{"formula": "monoclinic ordered Mg₀.₅Zn₀.₅SiO₃", "sg": "Cm", "xc": "HSE06@PBE", "theoretical smallest direct gap [eV]": 5.613}
{"formula": "rhombohedral AuSbTeSe", "sg": "R3m", "xc": "GGA-PBEsol", "formation energy [eV/atom]": -0.06}
{"formula": "hexagonal Ni₂Ge", "sg": "P6₃/mmc", "case": "at the lattice parameters of Pt₂Ge", "xc": "GGA-PBE", "magnetic moment [μB/atom]": 0.00}
{"formula": "hexagonal IrCuAl₆", "sg": "P-6m2", "xc": "revPBE", "volume [Å³/atom]": 15.9}